DFT results

Formula  Space group  Functional  Result
Ni2VTe3  P63/mmc  r2SCAN+rVV10  density ρ 7.65 g/cm³; ΔE vs. competing phases 88 meV per atom; E_coh 3.94 eV per atom; DOS at EF 0.62 per eV per atom
chalcopyrite GaCuS₂  -  hybrid DFT (HSE06)  magnetization M 0.00 Bohr magnetons per atom